Simulation summary

At the ωB97M-V/SMD//B3LYP-D4 with no outer waters level, TiF₅(H₂O)²⁻ (aq) (octahedral, doublet) shows a lowest Wiberg bond order from Ti to F of 0.42, a highest Wiberg bond order from Ti to F of 0.55 and a Wiberg bond order from Ti to water of 0.22.
At the ωB97M-V/SMD//B3LYP-D4 with no outer waters level, TiF₇³⁻ (aq) (pentagonal bipyramidal, singlet) shows a lowest Wiberg bond order from Ti to F of 0.50 and a highest Wiberg bond order from Ti to F of 0.61.